tetragonal AlZr<sub>2</sub>Mg in P4/mmm / r2SCAN / Im ε<sub>inter</sub> at ħω = 3 eV: 13 / Im ε<sub>inter</sub> at ħω = 5 eV: 6.0
orthorhombic Al<sub>8</sub>Ga<sub>2</sub>Hf in Immm / r2SCAN / Im ε<sub>inter</sub> at ħω = 0.5 eV: 111 / Im ε<sub>inter</sub> at ħω = 0.75 eV: 94 / Im ε<sub>inter</sub> at ħω = 1 eV: 64 / Im ε<sub>inter</sub> at ħω = 1.25 eV: 51 / Im ε<sub>inter</sub> at ħω = 1.5 eV: 43 / Im ε<sub>inter</sub> at ħω = 2 eV: 35
orthorhombic SnPdNb<sub>6</sub> in Cmmm / r2SCAN / Im ε<sub>inter</sub> at ħω = 3 eV: 19 / Im ε<sub>inter</sub> at ħω = 5 eV: 11
monoclinic RhRu<sub>5</sub>Ta<sub>4</sub> in C2/m / r2SCAN / Im ε<sub>inter</sub> at ħω = 0.5 eV: 38 / Im ε<sub>inter</sub> at ħω = 0.75 eV: 36 / Im ε<sub>inter</sub> at ħω = 1 eV: 33 / Im ε<sub>inter</sub> at ħω = 1.25 eV: 31 / Im ε<sub>inter</sub> at ħω = 1.5 eV: 31 / Im ε<sub>inter</sub> at ħω = 2 eV: 31